Computed values

PbSnBi2 in P-6m2, No. 187
functional: WC
remark: doubtful
mean density of states in a window of roughly ±0.2 eV centred on E_F: 0.349 states/eV per atom

AgCuO in Cmme, No. 67, under 2.5 GPa
functional: PBE+U
computed bandgap: 0.62 eV